Simulation summary

HfSiC2 (#156), Al-for-Si substitution (site 2 of 2), substituted fraction x = 1/8; PBE (remark: doubtful); total magnetic moment per cell: 0.472 Bohr magnetons; maximum local spin moment: 0.055 Bohr magnetons